Simulation summary

At the RPBE ΔSCF on r2SCAN+rVV10 geometries level, a surface W atom (bonded to 10 W, and to 2 C of the adsorbate; 0.1 Å above the adsorbate-free surface's top heavy atom; one of 2 alike) beside intact adsorbed Pt(MeCp)Me3 on adsorbate-free W(110) (θ = 0.88 nm⁻²) (remark: its lab check passed, but had no case like this; partly dissociated, with a bond stretched by over 18%; at best metastable, as a reacted form is lower) shows a BE(W 4f7/2) relative to the Fermi edge with single-line experimental calibration of 31.17 eV and a W 4f7/2 BE shift from the substrate signal of -0.22 eV.